DFT (r2SCAN) gives RaEuTa2O7 [Immm] a Ra 6d PDOS at EF (states/eV/Ra atom) of 0.001, a Eu 5d PDOS at EF (states/eV/Eu atom) of 0.009, a Eu 4f PDOS at EF (states/eV/Eu atom) of 2.77, a Ta 5d PDOS at EF (states/eV/Ta atom) of 0.075 and an O 2p PDOS at EF (states/eV/O atom) of 0.010.
DFT (r2SCAN) predicts that the Sr-Ir-Pd-Ga compound Sr2IrPd3Ga4 [P-4m2] has an ε″ (interband, 0.5 eV) of 99, an ε″ (interband, 0.75 eV) of 72, an ε″ (interband, 1 eV) of 36, an ε″ (interband, 1.25 eV) of 32, an ε″ (interband, 1.5 eV) of 23 and an ε″ (interband, 2 eV) of 14.
DFT (r2SCAN) predicts that CoGa2Al [Cmcm] has a mean Bader effective charge QB of Co of -1.35 e, a mean Bader effective charge QB of Ga of -0.07 e and a mean Bader effective charge QB of Al of 1.49 e.
DFT (r2SCAN) gives the Mn-Co-Pt compound MnCoPt2 [P4/mmm] a cell volume per atom of 14.1 Å³/atom.